Simulation summary

Compound & Symmetry & Case & Theory & Remark & Result & expt. \\
\hline
Pb2CdSnS4 & P4mm & - & PBE0 & - & calculated minimum direct energy gap 1.062 eV & - \\
Pb2Cd2SnSe5 & P-1 & P-1 order with 50% unlike pairs & MACE-MPA-0 (machine-learned potential) & - & formation energy from the elements -0.5 eV atom⁻¹ & - \\
MgHfN2 & P3m1 & -1.5% biaxial strain in the (11-20) plane & HSE06 & - & calculated energy gap 3.5 eV & - \\
Sn7S3SeTe3 & R3m & - & SevenNet-0 (machine-learned potential) & - & elastic modulus C44 16.20 GPa; Poisson's ratio (Hill) 0.331; longitudinal sound velocity vl (polycrystalline) 2.955 km s⁻¹; transverse elastic wave velocity in the polycrystal 1.484 km s⁻¹; Debye temperature from elastic wave velocities 161.1 K & - \\
ordered Cs0.5Rb0.5HCl2 & I422 & - & MACE-MPA-0 (machine-learned potential) & - & cell volume per atom 29 Å^3/atom & - \\
Ba2LaTaO6 & R-3 & +1.5% uniaxial strain along [1-100] & evGW0@r2SCAN & - & calculated minimum direct energy gap 5.505 eV & - \\
ZrPb & Cmcm & - & r2SCAN+SOC & doubtful: it includes the strain energy of another functional's geometry & formation energy from the elements -0.2 eV atom⁻¹ & - \\
MnFe6Ge6 & P6/mmm & +1% uniaxial strain along [11-20] & PBEsol & - & DOS within ~0.4 eV of EF 0.895 states/eV per atom; spin polarization around the Fermi energy -50.10 %; largest on-site spin moment 3.587 μ_B; strain energy 0.840 meV/atom; uniaxial stress σ (positive in tension) 2.069 GPa & - \\
Ta6O & C2/m & - & r2SCAN+SOC & - & calculated energy gap 0.0 eV & - \\
RuNiCo4 & C2/m & - & BEEF-vdW & - & DOS within ~0.2 eV of EF 1.458 states/eV per atom; spin polarization around the Fermi energy -55.33 %; largest on-site spin moment 1.832 μ_B & - \\
PbGe2Si5 & Pmm2 & - & PBEsol & - & cell volume per atom 23 Å^3/atom & - \\
Ag2CdSnTe4 & I-42m & - & r2SCAN & - & strong-absorption onset (α = 10 μm⁻¹) 1.149 eV; reflectivity at 589 nm 25.65 %; refractive index at 589 nm 2.851; imaginary refractive index (589 nm) 0.713; refractive index at 193 nm 1.518; imaginary refractive index (193 nm) 2.098 & - \\
InGaZnO4 & R3m & -1.5% biaxial strain in the (11-20) plane & GAM & - & cell volume per atom 12 Å^3/atom & - \\
Ti2FeF9 & P-3m1 & - & PBEsol & - & total magnetic moment per atom 0.2 μB per atom & - \\
ordered TiGa0.5Al1.5 & R-3m & - & AM05 & - & formation energy from the elements -0.4 eV atom⁻¹ & - \\
tetragonal SrWO4 & - & - & HSE06 & - & a 5.457 angstrom; length of lattice vector c 12.01 angstrom; mass density 6.231 g cm⁻³; mean nearest-neighbour distance 1.920 angstrom; minimum distance from O to its nearest neighbors 1.785 angstrom; distance from O to its farthest first-shell neighbor 1.785 angstrom & a = 5.411, c = 11.924 Å (tetragonal), density 6.35 g/cm³ (scheelite, calculated from X-ray cell) \\